Simulation summary

Within HSE, N on O's site with added F near the interface of amorphous SiO2 on amorphous InGaZnO4 (model 2) (depth in a-InGaZnO4 = 6.4 Å, relative to interface 1) (remark: one site in one model; includes a wider rearrangement of the stack; an unsure charge correction; a nearby site is lower; a lower state of another sort isn't counted; not checked against measurements) is found to have an E_b (positive if bound) vs. interstitial F 7.0 Å into amorphous InGaZnO4, E_F at the valence band maximum of amorphous InGaZnO4 of -1.43 eV.